Computed values

crystal  symmetry  system  functional  result
ScMnNi4  #216  -  OFR2  density of states within about 0.4 eV of the Fermi energy 0.835 states/eV per atom; near-EF spin polarization -35.57 %; maximum local spin moment 3.872 μB
Tl2ZrBr6  #12  Zn_Tl defect, 1 out of 8  DFT (PBEsol)  total spin moment per cell 1 μB; maximum local spin moment 0.235 μB